DFT results

formula  system  method  remark  energy relative to Ab Bc stacking [meV per unit cell]
parallel bilayer of BN in Ab Ab stacking  -4% equibiaxial strain, bottom-up stacking notation, uppercase anions  HSE06-D3(BJ) on r²SCAN+rVV10 geometries  not checked against measurements; sensitive to the layer spacing, which this method didn't relax  20.08